A C atom (bonded to 4 Si at 1.83 to 1.91 Å; 2.2 Å from the defect's centre; 2.2 Å into the 4H-SiC from the interface) at interstitial H (charge -1; 3.7 Å into the 4H-SiC from the interface) in a stack of nitrided SiO2 film on a 4H-SiC(11-20) substrate was studied in r²SCAN ΔSCF on HSE06 geometries (remark: atoms' shifts narrowly missed their lab check; one small model of the interface), where its core-level C 1s binding-energy shift (relative to the same atom without the defect) equals -0.69 eV. The Ta–Si complex (Ta_{Hf}–Si_{Hf}) in m-HfO2 (in its lowest form at each charge) was studied in r²SCAN (remark: not checked against measurements), where its relaxation volume (charge +1, Fermi level at the valence band top) equals -4.6 Å³, its relaxation volume (charge +1, Fermi level at the conduction band bottom) equals -3.7 Å³, its slope of the formation energy with tensile biaxial strain in the (001) plane (charge +1, Fermi level at the valence band top) equals 156 meV/% and its slope of the formation energy with tensile strain under uniaxial stress along [100] (charge +1, Fermi level at the valence band top) equals 26 meV/%. Within HSE, Zn-site Au in zinc-blende ZnS (space group F-43m) (in its lowest form at each charge) (remark: the spin is unsure; not checked against measurements) is found to have a transition level above the valence band top at a hydrostatic volume change of -1.5% (+1/0) of 0.219 eV, a transition level above the valence band top at a hydrostatic volume change of +1.5% (+1/0) of 0.250 eV, a transition level above the valence band top at -2% biaxial strain in the (001) plane in the most favourable orientation (+1/0) of 0.185 eV, a transition level above the valence band top at +2% biaxial strain in the (001) plane in the most favourable orientation (+1/0) of 0.108 eV, a transition level above the valence band top at -1% strain under uniaxial stress along [110] in the most favourable orientation (+1/0) of 0.177 eV and a transition level above the valence band top at +1% strain under uniaxial stress along [110] in the most favourable orientation (+1/0) of 0.222 eV. amorphous Co65W35 (a-Co65W35) (melt-quenched, begun with parallel moments) was studied in GGA-PBEsol (remark: not fully relaxed; a learned potential made the glass), where its shortest distance from W to the nearest W equals 2.52 Å, its shortest distance from W to the nearest Co equals 2.25 Å and its shortest distance from Co to the nearest Co equals 2.15 Å. the reaction Rh(CH2CHCH2)(CO)2(g) + 21/4 O2(g) → Rh(s) + 5 CO2(g) + 5/2 H2O(g) was studied in CCSD(T) with measured sublimation enthalpies, where its reaction enthalpy at 298 K equals -24.43 eV. A Cl atom (bonded to Si; Cl-Si 2.04 Å; one of 2 alike) of intact adsorbed Si2Cl6 on clean monoclinic ZrO2(-111) slab (coverage 0.75 per nm²) was studied in HSE06 ΔSCF on r²SCAN+rVV10 geometries (remark: not checked against measurements; at best metastable, as a reacted form is lower), where its core-level Cl 2p3/2 binding-energy shift (relative to Cl bonded to Si in gaseous Si2Cl6) equals -1.64 eV. An ordered monolayer of the thiol C10H5F17S (R-SH → RS* + H*, R = 1H,1H,2H,2H-perfluorodecyl, H* on a surface anion) on clean GaN(10-10) (2.43 molecules per nm², 2 per cell) was studied in rev-vdW-DF2 (remark: not checked against measurements), where its reaction energy per molecule (from the uncoated surface and the gas, negative if favourable) equals -3.39 eV and its reaction energy per area (from the uncoated surface and the gas, negative if favourable) equals -8.3 eV/nm². Ir(cyclo[CH2CHCHCHCHCH])(EtCp) adsorbed on Ir(100) was studied in r²SCAN+rVV10//rev-vdW-DF2 (remark: the same calculation in rev-vdW-DF2 missed its lab check; an adsorbate's ring lies on the surface, and has nearly left its metal), where its formation energy (against Ir(s), CH4(g) and H2(g)) equals 10.26 eV. an extra F atom in amorphous W64B20N16 (in one cell, at the most stable site, with nearby atoms W 2.08, W 2.18, W 2.30 Å away, without zero-point energy) was studied in PBEsol on rescaled r²SCAN geometries (remark: not checked against measurements; a most stable site has a host atom moved to another place, and a lower one may have been missed; a learned potential made the glass), where its solution energy at the most stable site (per atom, from F2 gas) equals -1.79 eV. Within harmonic transition-state theory on rev-vdW-DF2, the elementary step Ru(CH3)Cl3* → RuCl3* + CH3* on RuAl(110) with mixed Al/Ru termination (remark: this method missed its lab check on barriers) is found to have a log10 of the forward rate constant in s⁻¹ (200 °C) of 6.2, a log10 of the forward rate constant in s⁻¹ (300 °C) of 7.4, a log10 of the forward rate constant in s⁻¹ (400 °C) of 8.3 and a log10 of the backward rate constant in s⁻¹ (300 °C, per site at unit coverages) of 10.4. Within LC-ωPBE-D3(BJ)/SMD//B3LYP-D4, the aqueous cleavage of the Ge-N bond of GeF3-NH2 (a cluster model of the oxidised surface of a nitride of Ge) by HF (3 further explicit waters, etchant at 1 mol/L, associative path) (remark: this method missed its lab check) is found to have a Gibbs energy barrier at 25 °C (largest rise from the reactants or any minimum reached first) of 95.3 kJ/mol and a log10 of the Eyring rate per bond in s⁻¹ (25 °C, 1 mol/L of etchant) of -3.9. thermal ALD of MoSi2 by sequential MoO2Br2 and then SiH3N(CH3)2 exposures on Mo/Si-terminated tetragonal-phase MoSi2(110) (doses: 10 Pa for 2 s then 100 Pa for 10 s, with 5 s purges) was studied in a mean-field microkinetic model on optB88-vdW//rev-vdW-DF2 (worse than guessing on published processes) (remark: this model missed its lab check; some by-products' volatility is assumed; no growth of MoSi2, with solid SiO2 favoured; that may be false, as this functional puts deposition too far uphill), where its net Mo growth per cycle (100 °C) equals 0.00 atoms/nm², its net Si growth per cycle (100 °C) equals 0.00 atoms/nm², its net Mo growth per cycle (300 °C) equals 0.00 atoms/nm², its net Si growth per cycle (300 °C) equals 0.00 atoms/nm², its net Mo growth per cycle (400 °C) equals 0.00 atoms/nm² and its net Si growth per cycle (400 °C) equals 0.00 atoms/nm².